* alpha-Al2O3 in R-3c, vacancy of Al, charge +2, spin 3/2, about C1 symmetry, nucleus: Al with 6 O at 1.82 to 1.99 Å, 1.94 Å from the atom with the most spin: r2SCAN on HSE06 geometries (remark: a lower, rearranged state exists; the state is in doubt; the isotropic part lacks core polarization) a_iso(²⁷Al) -7.03 MHz, axial hyperfine coupling constant b of ²⁷Al with A∥ = a + 2b 0.36 MHz
* AlN, N monovacancy complexed with a H interstitial (V_N–Hᵢ), charge -1, spin 1/2, about C1 symmetry, nucleus: Al with 3 N at 1.90 to 1.92 Å, with the most spin: DD-PBE0 on HSE06 geometries (remark: the isotropic part lacks core polarization) a_iso(²⁷Al) 255 MHz, axial hyperfine coupling constant b of ²⁷Al with A∥ = a + 2b 17.5 MHz